Calculated properties

Formula & Symmetry & System & Method & Remark & Result \\
\hline
TiHfSi₄ & Amm2, #38 & -1.2% strain applied along the [100] axis & PET-OMat-S (machine-learned potential) & - & average volume per atom 15 Å3/atom \\
InGa2P3 & P3m1 & - & DFT-PBEsol & - & Hill-averaged shear modulus GH 43.59 GPa; Hill-averaged Young's modulus 109.9 GPa; C11 140.2 GPa; C12 46.08 GPa; C13 39.76 GPa \\
TiZrBa₂O₆ & P4/mmm, #123 & +1.5% (001) biaxial strain & DFT-PBEsol & - & calculated lowest direct bandgap 1.956 eV \\
CdSr & Pm-3m, #221 & - & DFT-PBEsol & without LO-TO splitting & highest-frequency Γ mode without LO–TO splitting 106 cm^-1 \\